crystal; symmetry; system; theory; remark; result
β-gallium oxide; -; Mg_Ga–Zn_Ga complex, charge -1, spin 1/2, on the Ga site with 4 O at a mean 1.84 Å and the Ga site with 6 O at a mean 2.00 Å, about C1 symmetry, nucleus: Ga with 4 O at 1.83 to 1.86 Å, 3.3 Å from the atom with the most spin; PBEsol on HSE06 geometries; -; "⁶⁹Ga nuclear quadrupole coupling eQV_zz/h -17.9 MHz; net spin within the atom's Voronoi cell -0.001 electrons"
clean Si(111) (2×2) surface with adatoms and rest atoms; -; etch step CCl4(g) → CCl3 (on 1 Si) + Cl (on 1 Si) (CCl4 breaking its C-Cl bond), 1.54 nm² supercell; r2SCAN+rVV10; -; "r(Cl-C) at the TS, bond broken 2.08 Å; lower bound for the TS imaginary mode (magnitude) 100 cm^-1"
amorphous multicomponent oxide with In, Ga and Zn cations in a mole ratio of 1:1:2; -; "O atom (bonded to 3 In; to 4 In without the defect; 3.74 Å from the defect) at interstitial H (charge +1; as a hydroxyl; nearest metals Ga at 2.4 Å, Zn at 2.5 Å, Ga at 2.7 Å, Zn at 2.8 Å and In at 2.9 Å)"; r2SCAN; "such values missed their lab check; a learned potential made the glass"; "oxygen-17 quadrupolar coupling C_Q -3.70 MHz; EFG asymmetry parameter η 0.80"
reaction Zr(CH3)2Cp2* → Zr(cyclo[CCHCHCHCH])(CH3)2(Cp)* + H* on Si-terminated ZrSi2(021) (axes c < a < b); -; -; rev-vdW-DF2; a lower path, on which other bonds change too, may exist; "d(C–H) at the transition state for the bond being cleaved 1.56 Å; ν‡ (magnitude of the imaginary frequency, fixed slab) 493 cm^-1; net atomic Bader charges summed over the adsorbate in the transition state -1.01 e; E_ZPE(TS) − E_ZPE(IS) -0.15 eV"
attack of OH⁻ on Si(OH)3-OSi(CH3)3 (a cluster representing a silylated oxide or low-κ dielectric film) that breaks the Si–O bond in water; -; microsolvated by 3 extra waters, 1 mol/L etchant, associative route; PBE0-D3(BJ)/SMD//B3LYP-D4; this method missed its lab check; "Gibbs free energy barrier at 25 °C (largest rise from the reactants or any preceding minimum) 59.0 kJ/mol; per-bond log10 TST rate (rate in s⁻¹) for 1 M etchant at T = 25 °C 2.5"
calcium fluoride (CaF2); Fm-3m; Pt_i, lowest-energy structure on the migration pathway; PBEsol; "a rival form or path lies close; not checked against measurements"; relaxation volume ΔV_rel of the 0 charge state 31.3 Å^3
gaseous GaH2(OMe); -; name: dihydrido(methoxo)gallium; binary-encounter-Bethe (BEB) theory on G0W0 levels//ωB97X-D3(BJ); not checked against measurements; "electron-impact ionization rate constant (Maxwellian EEDF, Te = 2 eV) 1.7e-16 m³/s; electron-impact ionization rate constant (Maxwellian EEDF, Te = 3 eV) 1.5e-15 m³/s; electron-impact ionization rate constant (Maxwellian EEDF, Te = 5 eV) 1.1e-14 m³/s; electron-impact ionization rate constant (Maxwellian EEDF, Te = 10 eV) 5.7e-14 m³/s"
amorphous multicomponent oxide with In, Ga and Zn cations in a mole ratio of 1:3:6; -; "O atom (of a hydroxyl; neighbours Ga at 1.86 Å (which has 4 O), Zn at 1.97 Å (4 O); H at 1.018 Å; 1.02 Å from the defect) at interstitial H (charge +1; as a hydroxyl; nearest metals Ga at 2.2 Å, Zn at 2.3 Å, Zn at 2.3 Å, Zn at 2.7 Å and Zn at 2.8 Å), spectrum broadened by 1 eV, photon energies calibrated using the experimental ZnO peak"; r2SCAN with a full core hole; "such values missed their lab check; a learned potential made the glass; includes a lasting rearrangement of the glass"; "photon energy at which the O K-edge absorption cross section first reaches 0.25 Mb 533.74 eV; normalized first moment of the O K-edge XAS spectrum over 528–548 eV 539.71 eV; O K-edge NEXAFS peak energy (sole peak) 539.2 eV"